Computed values

crystal & system & theory & remark & result \\
\hline
amorphous oxide of Ga and Zn in the atomic ratio 1:5 & O atom (neighbours Zn at 1.95 Å (which has 3 O), Zn at 1.97 Å (4 O), Zn at 2.05 Å (4 O), Zn at 2.10 Å (4 O); 2.95 Å from the defect) at an O vacancy holding one H (charge +1; as H on metal; the missing O was bonded to 2 Ga and 1 Zn; nearest metals Ga at 1.9 Å, Ga at 2.0 Å, Zn at 2.6 Å, Zn at 3.0 Å and Zn at 3.4 Å) & HSE06 ΔSCF on r2SCAN geometries & not checked against measurements; a learned potential made the glass; without the cell's charged background, about 0.2 eV higher per unit of positive charge & EB(O 1s) − ⟨EB(O 1s, defect-free film)⟩ 0.28 eV \\
gaseous IrMeCl2 & name: dichloro(methyl)iridium & binary-encounter-Bethe (BEB) theory on G0W0 levels//ωB97X-D3(BJ) & not checked against measurements & peak value of the total electron ionisation cross-section Q_ion 16.6 Å²; peak position of the electron-impact ionization cross section 70 eV \\